Within PBEsol, with the gap widened to HSE06's, alpha-germanium monotelluride [R3m] (carriers: holes) is found to have an electronic permittivity with the gap widened to HSE06's of 30.6 and a static permittivity with the gap widened to HSE06's of 62.7.